| Formula | Space group | Functional | Absorptive part of the interband relative permittivity at 3 eV | Absorptive part of the interband relative permittivity at 5 eV |
|---|---|---|---|---|
| tetragonal Sr₂CaRh₄Sb₃ | P-4m2 | DFT-r2SCAN | 9.0 | 6.1 |